Computed values

intralayer Zr interstitial in free-standing monolayer 1T-ZrS2 was studied in dielectric-dependent range-separated hybrid r2SCAN (remark: a further charge may be stable), where its equilibrium charge state at midgap equals 2 e, its upper limit of the stable charge-state range equals 2 e and its minimum stable charge state equals 0.00 e.

Within r2SCAN+rVV10, the reaction SiH2Cl2(g) → SiH2Cl* + Cl* (dissociative adsorption) at two top atoms that surface each other across a trough (bare Si and bare Si) on Si(110) with H termination away from the reaction site (surface cell area 1.25 nm²) is found to have a zero-point vibrational energy (ZPVE) correction to the barrier height, measured from the adsorbed state of -0.01 eV, a ZPE contribution to the saddle-point energy relative to the separated reactants of 0.00 eV, a ΔE_ZPE of adsorption, prior to reaction of 0.01 eV and a ZPE(product) − ZPE(separated reactants) of 0.04 eV.

Within RPBE//r2SCAN+rVV10, the reaction O(surface) + Br2(g) → 2 Br(surface) + 1/2 O2(g) on Br-substituted, initially bare wurtzite ZnO(10-10) (0.7 O nm⁻² removed, 2 Br added per O removed) (surface unit cell of 1.34 nm²) (remark: not checked against measurements) is found to have an integral reaction energy at this coverage, averaged from zero coverage of -0.67 eV.

Within RPBE//rev-vdW-DF2, surface decomposition of SiHCl2* to SiCl2* + H* on the Si termination of tetragonal-phase WSi2(112) (remark: not checked against measurements) is found to have a reaction energy for separately adsorbed reactants and products of -0.14 eV.